DFT results

compound, space group, system, method, hole mass (harmonic mean over directions) [m_e], median energy of the optical transitions [eV], energy relative to the unstrained cell [meV/atom], "mean in-plane stress, positive in tension [GPa]"
triclinic GaAlSTeSe, "P1, triclinic", -1% (100) biaxial strain, DFT (r2SCAN), 0.630, 5.522, 1.488, -0.831